[r²SCAN] UFeS3 (Cmcm), +2.4% uniaxial strain along [001] (remark: doubtful: it relaxed to a cell whose proportions differ from the given one's by over 8%): net magnetic moment μ = 1.20 μ_B/atom
[EAM (force field)] Pt₃Pd₄ (R3, #146): C44 = 57.08 GPa, ν_VRH = 0.388, polycrystalline longitudinal elastic wave velocity vl = 4.633 km/s, S-wave velocity of the polycrystalline material = 1.985 km/s, θD from the mean sound velocity = 272.6 K